DFT results

r²SCAN+SOC predicts that holes in GeSb2Se4 in R3m (remark: The undoped crystal's own electrons and holes change the coefficient by 10 μV/K or more up to 10¹⁹ per cm³ at 300 K, up to 10²⁰ at 600 K and up to 10²⁰ at 900 K, and the second set's often at heavier doping and lower temperature too. Those values, of which some even have their sign reversed, hang on the gap, and on giving electrons and holes the same relaxation time. r2SCAN usually makes a gap too narrow. HSE06 gives these bands a gap of 0.08 eV) has a 900 K Seebeck coefficient when doped to 1e+18 carriers per cubic centimeter of -2 uV/K, a 900 K Seebeck coefficient when doped to 1e+19 carriers per cubic centimeter of 17 uV/K, a 900 K Seebeck coefficient when doped to 1e+20 carriers per cubic centimeter of 122 uV/K and a 900 K Seebeck coefficient when doped to 1e+21 carriers per cubic centimeter of 73 uV/K.

r²SCAN+SOC gives holes in Cu2HgGeTe2S2 in Fmm2 (remark: The undoped crystal's own electrons and holes change the coefficient by 10 μV/K or more up to 10²⁰ per cm³ at 300 K, up to 10²⁰ at 600 K and up to 10²¹ at 900 K, and the second set's often at heavier doping and lower temperature too. Those values, of which some even have their sign reversed, hang on the overlap, and on giving electrons and holes the same relaxation time. r2SCAN can close a real gap. HSE06 gives these bands a gap of 0.40 eV) a 900 K Seebeck coefficient when doped to 1e+18 carriers per cubic centimeter of -27 uV/K, a 900 K Seebeck coefficient when doped to 1e+19 carriers per cubic centimeter of -18 uV/K, a 900 K Seebeck coefficient when doped to 1e+20 carriers per cubic centimeter of 67 uV/K and a 900 K Seebeck coefficient when doped to 1e+21 carriers per cubic centimeter of 147 uV/K.

HSE06+SOC gives holes in Sn2SeS in Pmn21 a 900 K Seebeck coefficient when doped to 1e+18 carriers per cubic centimeter of 577 uV/K, a 900 K Seebeck coefficient when doped to 1e+19 carriers per cubic centimeter of 416 uV/K, a 900 K Seebeck coefficient when doped to 1e+20 carriers per cubic centimeter of 223 uV/K and a 900 K Seebeck coefficient when doped to 1e+21 carriers per cubic centimeter of 80 uV/K.

HSE06+SOC predicts that holes in SrSn3Se4 in Pm has a 900 K Seebeck coefficient when doped to 1e+18 carriers per cubic centimeter of 444 uV/K, a 900 K Seebeck coefficient when doped to 1e+19 carriers per cubic centimeter of 327 uV/K, a 900 K Seebeck coefficient when doped to 1e+20 carriers per cubic centimeter of 156 uV/K and a 900 K Seebeck coefficient when doped to 1e+21 carriers per cubic centimeter of 86 uV/K.

HSE06+SOC gives n-type conduction in Mg1 Na2 O8 P2 Sr1 in C2/c a 900 K Seebeck coefficient when doped to 1e+18 carriers per cubic centimeter of -539 uV/K, a 900 K Seebeck coefficient when doped to 1e+19 carriers per cubic centimeter of -343 uV/K and a 900 K Seebeck coefficient when doped to 1e+20 carriers per cubic centimeter of -160 uV/K.

HSE06+SOC gives free holes in Ge1 Na2 O5 Ti1 in P4/nmm a 900 K Seebeck coefficient when doped to 1e+18 carriers per cubic centimeter of 770 uV/K, a 900 K Seebeck coefficient when doped to 1e+19 carriers per cubic centimeter of 571 uV/K, a 900 K Seebeck coefficient when doped to 1e+20 carriers per cubic centimeter of 373 uV/K and a 900 K Seebeck coefficient when doped to 1e+21 carriers per cubic centimeter of 174 uV/K.

r²SCAN+SOC gives n-type conduction in trizinc diantimonide in C2/m (remark: The undoped crystal's own electrons and holes change the coefficient by 10 μV/K or more up to 10¹⁹ per cm³ at 300 K, up to 10¹⁹ at 600 K and up to 10²⁰ at 900 K, and the second set's often at heavier doping and lower temperature too. Those values hang on the overlap, and on giving electrons and holes the same relaxation time. r2SCAN can close a real gap. HSE06 gives these bands no gap) a 900 K Seebeck coefficient when doped to 1e+18 carriers per cubic centimeter of -42 uV/K, a 900 K Seebeck coefficient when doped to 1e+19 carriers per cubic centimeter of -47 uV/K, a 900 K Seebeck coefficient when doped to 1e+20 carriers per cubic centimeter of -71 uV/K and a 900 K Seebeck coefficient when doped to 1e+21 carriers per cubic centimeter of -96 uV/K.

HSE06+SOC gives n-type conduction in Ca3 O4 Sr1 in Pm-3m a 900 K Seebeck coefficient when doped to 1e+18 carriers per cubic centimeter of -668 uV/K, a 900 K Seebeck coefficient when doped to 1e+19 carriers per cubic centimeter of -470 uV/K, a 900 K Seebeck coefficient when doped to 1e+20 carriers per cubic centimeter of -275 uV/K and a 900 K Seebeck coefficient when doped to 1e+21 carriers per cubic centimeter of -106 uV/K.

r²SCAN+SOC predicts that n-type conduction in Cu1 In2 P1 Se2 in I-4m2 (remark: The undoped crystal's own electrons and holes change the coefficient by 10 μV/K or more up to 10¹⁸ per cm³ at 600 K and up to 10¹⁹ at 900 K, and the second set's often at heavier doping and lower temperature too. Those values hang on the gap, and on giving electrons and holes the same relaxation time. r2SCAN usually makes a gap too narrow. HSE06 gives these bands a gap of 0.77 eV) has a 900 K Seebeck coefficient when doped to 1e+18 carriers per cubic centimeter of -88 uV/K and a 900 K Seebeck coefficient when doped to 1e+19 carriers per cubic centimeter of -105 uV/K.

r²SCAN+SOC predicts that n-type conduction in Li5 O5 Sb1 in C2/m has a 900 K Seebeck coefficient when doped to 1e+18 carriers per cubic centimeter of -564 uV/K, a 900 K Seebeck coefficient when doped to 1e+19 carriers per cubic centimeter of -367 uV/K and a 900 K Seebeck coefficient when doped to 1e+20 carriers per cubic centimeter of -181 uV/K.

HSE06+SOC gives n-type conduction in Ag1 Cu2 P1 Se4 in I-42m a 900 K Seebeck coefficient when doped to 1e+18 carriers per cubic centimeter of -492 uV/K, a 900 K Seebeck coefficient when doped to 1e+19 carriers per cubic centimeter of -309 uV/K, a 900 K Seebeck coefficient when doped to 1e+20 carriers per cubic centimeter of -184 uV/K and a 900 K Seebeck coefficient when doped to 1e+21 carriers per cubic centimeter of -96 uV/K.

HSE06+SOC gives n-type conduction in As1 S2 Te1 in P1 a 900 K Seebeck coefficient when doped to 1e+18 carriers per cubic centimeter of -630 uV/K, a 900 K Seebeck coefficient when doped to 1e+19 carriers per cubic centimeter of -432 uV/K, a 900 K Seebeck coefficient when doped to 1e+20 carriers per cubic centimeter of -236 uV/K and a 900 K Seebeck coefficient when doped to 1e+21 carriers per cubic centimeter of -70 uV/K.

HSE06+SOC gives free holes in o-MgB12C2 a 900 K Seebeck coefficient when doped to 1e+18 carriers per cubic centimeter of 754 uV/K, a 900 K Seebeck coefficient when doped to 1e+19 carriers per cubic centimeter of 556 uV/K, a 900 K Seebeck coefficient when doped to 1e+20 carriers per cubic centimeter of 363 uV/K and a 900 K Seebeck coefficient when doped to 1e+21 carriers per cubic centimeter of 192 uV/K.

r²SCAN+SOC gives free holes in Al1 Cu2 Ga1 S4 in I-4 a 900 K Seebeck coefficient when doped to 1e+18 carriers per cubic centimeter of 781 uV/K, a 900 K Seebeck coefficient when doped to 1e+19 carriers per cubic centimeter of 583 uV/K, a 900 K Seebeck coefficient when doped to 1e+20 carriers per cubic centimeter of 388 uV/K and a 900 K Seebeck coefficient when doped to 1e+21 carriers per cubic centimeter of 206 uV/K.

r²SCAN+SOC gives free holes in beta2-Na2ThF6 (remark: The holes are so heavy that they may hop rather than move in bands, which the calculation assumes) a 900 K Seebeck coefficient when doped to 1e+18 carriers per cubic centimeter of 859 uV/K, a 900 K Seebeck coefficient when doped to 1e+19 carriers per cubic centimeter of 661 uV/K, a 900 K Seebeck coefficient when doped to 1e+20 carriers per cubic centimeter of 463 uV/K and a 900 K Seebeck coefficient when doped to 1e+21 carriers per cubic centimeter of 264 uV/K.

r²SCAN+SOC predicts that free holes in Mo2 Se4 Te2 W1 in P3m1 (remark: The undoped crystal's own electrons and holes change the coefficient by 10 μV/K or more up to 10¹⁹ per cm³ at 600 K and up to 10²⁰ at 900 K, and the second set's often at heavier doping and lower temperature too. Those values, of which some even have their sign reversed, hang on the gap, and on giving electrons and holes the same relaxation time. r2SCAN usually makes a gap too narrow. HSE06 gives these bands a gap of 0.69 eV) has a 900 K Seebeck coefficient when doped to 1e+18 carriers per cubic centimeter of -122 uV/K, a 900 K Seebeck coefficient when doped to 1e+19 carriers per cubic centimeter of 82 uV/K, a 900 K Seebeck coefficient when doped to 1e+20 carriers per cubic centimeter of 302 uV/K and a 900 K Seebeck coefficient when doped to 1e+21 carriers per cubic centimeter of 131 uV/K.

HSE06+SOC gives n-type conduction in Bi2 O4 Zn1 in C2/m a 900 K Seebeck coefficient when doped to 1e+18 carriers per cubic centimeter of -614 uV/K, a 900 K Seebeck coefficient when doped to 1e+19 carriers per cubic centimeter of -416 uV/K, a 900 K Seebeck coefficient when doped to 1e+20 carriers per cubic centimeter of -226 uV/K and a 900 K Seebeck coefficient when doped to 1e+21 carriers per cubic centimeter of -84 uV/K.

HSE06+SOC gives free holes in digold sulfide in Pn-3m a 900 K Seebeck coefficient when doped to 1e+18 carriers per cubic centimeter of 620 uV/K, a 900 K Seebeck coefficient when doped to 1e+19 carriers per cubic centimeter of 424 uV/K, a 900 K Seebeck coefficient when doped to 1e+20 carriers per cubic centimeter of 243 uV/K and a 900 K Seebeck coefficient when doped to 1e+21 carriers per cubic centimeter of 128 uV/K.

HSE06+SOC gives free holes in K3 O7 Sc1 Si2 in P63/mmc a 900 K Seebeck coefficient when doped to 1e+18 carriers per cubic centimeter of 758 uV/K, a 900 K Seebeck coefficient when doped to 1e+19 carriers per cubic centimeter of 560 uV/K, a 900 K Seebeck coefficient when doped to 1e+20 carriers per cubic centimeter of 363 uV/K and a 900 K Seebeck coefficient when doped to 1e+21 carriers per cubic centimeter of 184 uV/K.

HSE06+SOC predicts that n-type conduction in barium yttrium niobate in I4/m has a 900 K Seebeck coefficient when doped to 1e+18 carriers per cubic centimeter of -770 uV/K, a 900 K Seebeck coefficient when doped to 1e+19 carriers per cubic centimeter of -571 uV/K, a 900 K Seebeck coefficient when doped to 1e+20 carriers per cubic centimeter of -373 uV/K and a 900 K Seebeck coefficient when doped to 1e+21 carriers per cubic centimeter of -178 uV/K.

r²SCAN+SOC gives n-type conduction in H2 Li2 Pt1 in Immm (remark: The undoped crystal's own electrons and holes change the coefficient by 10 μV/K or more up to 10²¹ per cm³ at 300 K, up to 10²¹ at 600 K and up to 10²¹ at 900 K, and the second set's often at heavier doping and lower temperature too. Those values, of which some even have their sign reversed, hang on the overlap, and on giving electrons and holes the same relaxation time. r2SCAN can close a real gap. HSE06 gives these bands no gap) a 900 K Seebeck coefficient when doped to 1e+18 carriers per cubic centimeter of 14 uV/K, a 900 K Seebeck coefficient when doped to 1e+19 carriers per cubic centimeter of 14 uV/K, a 900 K Seebeck coefficient when doped to 1e+20 carriers per cubic centimeter of 14 uV/K and a 900 K Seebeck coefficient when doped to 1e+21 carriers per cubic centimeter of 10 uV/K.

r²SCAN+SOC predicts that free holes in Bi1 F6 K1 Rb2 in Fm-3m has a 900 K Seebeck coefficient when doped to 1e+18 carriers per cubic centimeter of 787 uV/K, a 900 K Seebeck coefficient when doped to 1e+19 carriers per cubic centimeter of 588 uV/K, a 900 K Seebeck coefficient when doped to 1e+20 carriers per cubic centimeter of 389 uV/K and a 900 K Seebeck coefficient when doped to 1e+21 carriers per cubic centimeter of 186 uV/K.

r²SCAN+SOC gives holes in Cu4SiP8 in I41/a (remark: The undoped crystal's own electrons and holes change the coefficient by 10 μV/K or more up to 10¹⁸ per cm³ at 900 K, and the second set's often at heavier doping and lower temperature too. Those values hang on the gap, and on giving electrons and holes the same relaxation time. r2SCAN usually makes a gap too narrow. HSE06 gives these bands a gap of 1.91 eV) a 900 K Seebeck coefficient when doped to 1e+18 carriers per cubic centimeter of 742 uV/K, a 900 K Seebeck coefficient when doped to 1e+19 carriers per cubic centimeter of 555 uV/K, a 900 K Seebeck coefficient when doped to 1e+20 carriers per cubic centimeter of 357 uV/K and a 900 K Seebeck coefficient when doped to 1e+21 carriers per cubic centimeter of 163 uV/K.

HSE06+SOC gives n-type conduction in Cs2 Ni3 Se4 in Fmmm a 900 K Seebeck coefficient when doped to 1e+18 carriers per cubic centimeter of -753 uV/K, a 900 K Seebeck coefficient when doped to 1e+19 carriers per cubic centimeter of -555 uV/K, a 900 K Seebeck coefficient when doped to 1e+20 carriers per cubic centimeter of -357 uV/K and a 900 K Seebeck coefficient when doped to 1e+21 carriers per cubic centimeter of -161 uV/K.

r²SCAN+SOC predicts that free holes in silver fluorosulfonate in P21 (remark: The holes are so heavy that they may hop rather than move in bands, which the calculation assumes) has a 900 K Seebeck coefficient when doped to 1e+18 carriers per cubic centimeter of 788 uV/K, a 900 K Seebeck coefficient when doped to 1e+19 carriers per cubic centimeter of 590 uV/K, a 900 K Seebeck coefficient when doped to 1e+20 carriers per cubic centimeter of 391 uV/K and a 900 K Seebeck coefficient when doped to 1e+21 carriers per cubic centimeter of 189 uV/K.

r²SCAN+SOC predicts that n-type conduction in Ge1 S4 Sc2 in Pnma has a 900 K Seebeck coefficient when doped to 1e+18 carriers per cubic centimeter of -710 uV/K, a 900 K Seebeck coefficient when doped to 1e+19 carriers per cubic centimeter of -514 uV/K, a 900 K Seebeck coefficient when doped to 1e+20 carriers per cubic centimeter of -318 uV/K and a 900 K Seebeck coefficient when doped to 1e+21 carriers per cubic centimeter of -138 uV/K.

HSE06+SOC predicts that n-type conduction in Ga3 In1 N4 in P3m1 has a 900 K Seebeck coefficient when doped to 1e+18 carriers per cubic centimeter of -416 uV/K, a 900 K Seebeck coefficient when doped to 1e+19 carriers per cubic centimeter of -225 uV/K and a 900 K Seebeck coefficient when doped to 1e+20 carriers per cubic centimeter of -81 uV/K.

r²SCAN+SOC gives holes in CaAl2Sb2O7 in R32 a 900 K Seebeck coefficient when doped to 1e+18 carriers per cubic centimeter of 801 uV/K, a 900 K Seebeck coefficient when doped to 1e+19 carriers per cubic centimeter of 603 uV/K, a 900 K Seebeck coefficient when doped to 1e+20 carriers per cubic centimeter of 406 uV/K and a 900 K Seebeck coefficient when doped to 1e+21 carriers per cubic centimeter of 220 uV/K.

r²SCAN+SOC predicts that electrons in YAB (YAl3(BO3)4) in R32 has a 900 K Seebeck coefficient when doped to 1e+18 carriers per cubic centimeter of -789 uV/K, a 900 K Seebeck coefficient when doped to 1e+19 carriers per cubic centimeter of -591 uV/K, a 900 K Seebeck coefficient when doped to 1e+20 carriers per cubic centimeter of -392 uV/K and a 900 K Seebeck coefficient when doped to 1e+21 carriers per cubic centimeter of -189 uV/K.

HSE06+SOC gives n-type conduction in K1 P3 Zn4 in R-3m a 900 K Seebeck coefficient when doped to 1e+18 carriers per cubic centimeter of -675 uV/K, a 900 K Seebeck coefficient when doped to 1e+19 carriers per cubic centimeter of -487 uV/K, a 900 K Seebeck coefficient when doped to 1e+20 carriers per cubic centimeter of -289 uV/K and a 900 K Seebeck coefficient when doped to 1e+21 carriers per cubic centimeter of -96 uV/K.

r²SCAN+SOC predicts that n-type conduction in tetragonal barium metatitanate in P4mm has a 900 K Seebeck coefficient when doped to 1e+18 carriers per cubic centimeter of -675 uV/K, a 900 K Seebeck coefficient when doped to 1e+19 carriers per cubic centimeter of -477 uV/K, a 900 K Seebeck coefficient when doped to 1e+20 carriers per cubic centimeter of -281 uV/K and a 900 K Seebeck coefficient when doped to 1e+21 carriers per cubic centimeter of -105 uV/K.

r²SCAN+SOC gives n-type conduction in monazite-type anhydrous calcium sulfate a 900 K Seebeck coefficient when doped to 1e+18 carriers per cubic centimeter of -569 uV/K, a 900 K Seebeck coefficient when doped to 1e+19 carriers per cubic centimeter of -372 uV/K, a 900 K Seebeck coefficient when doped to 1e+20 carriers per cubic centimeter of -191 uV/K and a 900 K Seebeck coefficient when doped to 1e+21 carriers per cubic centimeter of -81 uV/K.